{"compound": "bare W(110) surface", "system": "surface W atom (bonded to H and 10 W, and to Si of the adsorbate; 0.1 Å above the adsorbate-free surface's top heavy atom; one of 6 alike) beside intact adsorbed trisilylamine, adsorbed at a surface density of 0.88 × 10¹⁴ per cm²", "method": "RPBE ΔSCF on r²SCAN+rVV10 geometries", "remark": "its lab check passed, but had no case like this; partly dissociated, with a bond stretched by over 18%; at best metastable, as a reacted form is lower", "core-level W 4f7/2 binding energy (from the Fermi level, calibrated to one measured line) [eV]": 31.12, "core-level W 4f7/2 binding-energy shift (relative to the substrate's own line) [eV]": -0.27}